Computed values

At the EAM (force field) level, AgCu5Pt2 in I4/mmm, No. 139 (remark: doubtful: the cell and its end members may not have kept one structure) shows an excess enthalpy over a mechanical mixture of Pm-3m PtCu3 and Pm-3m PtAg3 of 55.61 meV/atom.